First-principles data

Within transition-state theory on RPBE-D3(0) on r²SCAN+rVV10 geometries, an individual Cl atom on an unsupported graphene layer without defects (remark: not checked against measurements; bonds of the sheet break open; the atom probably desorbs more easily than it passes; rough, by a factor of ten or more; no tunnelling) is found to have a log₁₀ of the rate in s⁻¹ of crossing the membrane's permeation barrier from the landing site (T = 25 °C) of -206.8 and a log₁₀ of the rate in s⁻¹ of crossing the membrane's permeation barrier from the landing site (T = 400 °C) of -85.7.
Within DFT-PBEsol, a kink in the A-type step on the (111) surface of cubic nickel (Fm-3m, No. 225) (7-fold coordinated Ni site (neighbors within 2.94 Å) on vicinal (9 7 13) with 8.2 Å wide terraces and a kink–kink distance of 6.1 Å, no reconstruction) is found to have an outward relaxation perpendicular to the vicinal surface relative to the bulk-terminated position of -0.12 Å, a mean bond-length relaxation (d − d_bulk)/d_bulk of -2.1 %, a centroid of the occupied d-projected DOS with respect to EF of -1.70 eV and an on-site magnetic moment m of 0.74 Bohr magnetons.
the ZrCl2* + H* → ZrCl* + HCl* step on Al-terminated ZrAl3(110) with the D0₂₃ structure was studied in harmonic transition-state theory on optB88-vdW//rev-vdW-DF2 (remark: the same calculation in rev-vdW-DF2 missed its lab check on barriers), where its base-10 logarithm of the per-site reverse rate constant in s⁻¹ at 300 °C and unit coverages equals 12.0.
Within DFT-HSE06, P substituting for Si (PSi) in zircon (ZrSiO4) (charge -2, spin 1/2, about C1 symmetry, nucleus: Si with 4 O at 1.66 to 1.74 Å and 1 P at 2.45 Å, 2.45 Å from the atom with the most spin) (remark: this charge is never the stable one; the isotropic part lacks core polarization) is found to have a smallest-magnitude principal value of the ²⁹Si hyperfine tensor of -35.4 MHz, a median-magnitude eigenvalue of A(²⁹Si) of -35.5 MHz and a largest-magnitude principal value of the ²⁹Si hyperfine tensor of -49.2 MHz.
a (001) superlattice of anatase TiO2 and HfO2 (2 and 1 cation planes in turn, stress-free, space group C2/c, the ideal anatase cell's axes a ≤ b, single domain at 0 K and fixed strain) was studied in DFT-PBEsol (remark: the same calculation in r2SCAN+rVV10 missed its lab check), where its out-of-plane dielectric constant between fields of ±1 MV/cm equals 21.3, its induced polarization perpendicular to the layers at E = 1 MV/cm equals 1.80 μC/cm2 and its stored energy density at an out-of-plane field of 1 MV/cm equals 0.90 J/cm³.
Interstitial Br in HfSiO4 (I41/amd) (in the lowest form on its migration path) was studied in DFT-r2SCAN (remark: a rival form or path lies close; not checked against measurements), where its lowest diagonal component of the elastic dipole tensor in its principal axes, for charge state +1 and a Fermi level at the valence band edge (positive if it swells the crystal) equals 9.8 eV, its middle of the three eigenvalues of the elastic dipole P, charge state q = +1, Fermi level pinned at the VBM, P > 0 for expansion equals 25.4 eV and its maximum eigenvalue of the elastic dipole tensor Pij for q = +1 and EF = E_VBM (positive = expansive) equals 28.4 eV.
Within DFT-HSE06, Pd substituting for Ga (PdGa) in β-gallium oxide (charge -1, spin 1, on the Ga site with 6 O at a mean 2.00 Å, about Cs symmetry, nucleus: Ga with 4 O at 1.84 Å, 3.29 Å from the atom with the most spin) (remark: the isotropic part lacks core polarization) is found to have a principal value of A(⁶⁹Ga) closest to zero of -3.77 MHz, a middle principal value of A(⁶⁹Ga) by magnitude of -4.03 MHz and a ⁶⁹Ga principal hyperfine coupling constant (largest in magnitude) of -4.83 MHz.
Within HSE06 ΔSCF on r²SCAN+rVV10 geometries, a C atom (bonded to H and 2 C; one of 4 alike) of intact adsorbed MgCp2 on amorphous SiO2 with 4.1 OH per nm² (coverage 0.69 per nm²) (remark: not checked against measurements; one small patch, and a learned potential made the glass; the surface is metastable, as it has a lower form; partly dissociated, with a bond stretched by over 18%) is found to have a C 1s binding energy minus that of C bonded to H, 2 C and Mg in gaseous MgCp2 of -0.95 eV.
The complex formed by B substituting for Si and Ti substituting for Si (BSi–TiSi) in beta-silicon nitride (ground-state configuration in each charge state) was studied in DFT-HSE06 (remark: the supercell may bias an open shell's anisotropy; not checked against measurements), where its defect level E(0/-1) − Ev, hydrostatic strain with ΔV/V₀ = -1.5% equals 0.780 eV, its defect level E(0/-1) − Ev, hydrostatic strain with ΔV/V₀ = +1.5% equals 0.785 eV, its thermodynamic transition level ε(0/-1) relative to the valence band maximum under -2% biaxial strain in the (001) plane equals 0.618 eV, its thermodynamic transition level ε(0/-1) relative to the valence band maximum under +2% biaxial strain in the (001) plane equals 0.962 eV, its (0/-1) charge transition level above the VBM at -1% strain under uniaxial stress along [100], most favorable defect orientation equals 0.763 eV and its (0/-1) charge transition level above the VBM at +1% strain under uniaxial stress along [100], most favorable defect orientation equals 0.814 eV.
aqueous Ti-O scission with H3PO4 as the etching species (Ti(OH)3-OTi(OH)3 cluster for TiO2) (with 1 additional explicit H₂O, etchant 1 mol/L, path beginning with the incoming ligand binding to the metal) was studied in LC-ωPBE-D3(BJ)/SMD//B3LYP-D4 (remark: this method missed its lab check; in ωB97M-V/SMD it lies below a neighboring minimum, so is no barrier from that side; includes the metal's uptake of water; the metal may hold too few waters; forms with a further bridge, which can be much lower, were left out), where its relative Gibbs energy of TS4 (Ti-O bond breaking, 25 °C, separated reactants set to zero) equals 3.0 kJ/mol.
Within HSE06 ΔSCF on r²SCAN+rVV10 geometries, a surface Zn atom (bonded to 3 O, and to S of the adsorbate; 0.1 Å above the adsorbate-free surface's top heavy atom; Zn-O 1.91 to 2.01 Å, Zn-adsorbate S 2.43 Å) beside reacted H2S (split into SH (on Zn) and H (on O)) on wurtzite (B4) ZnO with a bare (10-10) surface (areal coverage of 0.75 per square nanometer) (remark: its lab check passed, but had no case like this; other products may be lower) is found to have a ΔEB(Zn 2p3/2) relative to the substrate line of 0.19 eV.
SiH2I2* → SiH2I* + I* over Si-terminated tetragonal WSi2(112) in the presence of 4.8 CH3 per nm² (slab area 1.24 × 10⁻¹⁴ cm² per cell) was studied in optB88-vdW//rev-vdW-DF2 (remark: the same calculation in rev-vdW-DF2 missed its lab check on clean surfaces' barriers; the surface itself rearranges; the barrier may be too high, as the path starts above the reactants' lowest state; the layer rearranges into a higher form than its reference, and a lower one may exist), where its ETS − E(separately adsorbed products) equals 1.27 eV.